DFT results

Within PBE, VW2MoS8 (P3m1, #156) is found to have a net magnetic moment μ of 0.06 Bohr magnetons per atom.